Calculated properties

r2SCAN+rVV10 gives ordered NaHg0.5Cd0.5Br3 in R3 a calculated smallest direct gap including spin–orbit coupling (SOC) of 1.83 eV.
r2SCAN gives As2Cs2O9U in Pmmn a calculated smallest direct gap including spin–orbit coupling (SOC) of 2.52 eV.